Calculated properties

crystal & space group & system & functional & remark & result \\
\hline
theta-alumina & - & Mg$_{Al}$–Hf$_{Al}$, lowest-energy structure taken separately for each charge & DD-r²SCAN & the supercell may bias an open shell's anisotropy; not checked against measurements & sensitivity of the defect formation energy to biaxial tensile strain in the (001) plane, charge state +1, electron chemical potential at the VBM -353 meV/%; dE_f/dε (uniaxial stress ∥ [100], tensile ε > 0, q = +1, E$_F$ = E$_{VBM}$) -89 meV/% \\
cubic scandium oxide & Ia$\bar{3}$, No. 206 & F$_{O}$–Al$_{Sc}$, lowest-energy structure taken separately for each charge & HSE06 & the supercell may bias an open shell's anisotropy; not checked against measurements & minimum dE_f/dε over defect orientations for biaxial tensile strain in the (001) plane, charge state 0 56 meV/%; largest (most positive or least negative) strain derivative of the formation energy among defect orientations, (001) biaxial tension, q = 0 76 meV/%; strain derivative of the defect formation energy for uniaxial stress along [110] (tensile strain positive), charge state 0, minimum over defect orientations 8 meV/%; maximum ∂E$_{form}$/∂ε over orientations, uniaxial tension along [110] with lateral relaxation, charge state 0 50 meV/% \\
hafnon (hafnium silicate) & - & V$_{O}$–Y$_{Hf}$, lowest-energy structure taken separately for each charge & HSE06 & the pair may not be bound; the supercell may bias an open shell's anisotropy; not checked against measurements & sensitivity of the defect formation energy to biaxial tensile strain in the (001) plane, charge state -2, electron chemical potential at the VBM -75 meV/%; minimum ∂E$_{form}$/∂ε over orientations, uniaxial tension along [100] with lateral relaxation, charge state -2, Fermi level at E$_v$ -73 meV/%; formation energy change per unit tensile strain under [100] uniaxial stress, highest value over orientations, q = -2, E$_F$ at the valence band maximum 2 meV/% \\
monoclinic hafnium oxide & P2$_1$/c, No. 14 & Nb$_{Hf}$–Lu$_{Hf}$, lowest-energy structure taken separately for each charge & HSEsol & the supercell may bias an open shell's anisotropy; not checked against measurements & sensitivity of the defect formation energy to biaxial tensile strain in the (001) plane, charge state -1, electron chemical potential at the VBM -80 meV/%; dE_f/dε (uniaxial stress ∥ [100], tensile ε > 0, q = -1, E$_F$ = E$_{VBM}$) -71 meV/% \\
β-gallium oxide & - & Ge$_{Ga}$–Fe$_{Ga}$, lowest-energy structure taken separately for each charge & r2SCAN & the pair may not be bound; the supercell may bias an open shell's anisotropy; not checked against measurements & sensitivity of the defect formation energy to biaxial tensile strain in the (001) plane, charge state +2, electron chemical potential at the VBM 39 meV/%; dE_f/dε (uniaxial stress ∥ [100], tensile ε > 0, q = +2, E$_F$ = E$_{VBM}$) 35 meV/% \\
rutile SnO2 & P42/mnm & In on Sn's site next to Nb on Sn's site, in its lowest form at each charge & DD-r²SCAN & the supercell may bias an open shell's anisotropy; not checked against measurements & sensitivity of the defect formation energy to biaxial tensile strain in the (001) plane, charge state +1, electron chemical potential at the VBM -61 meV/%; dE_f/dε (uniaxial stress ∥ [100], tensile ε > 0, q = +1, E$_F$ = E$_{VBM}$) -12 meV/% \\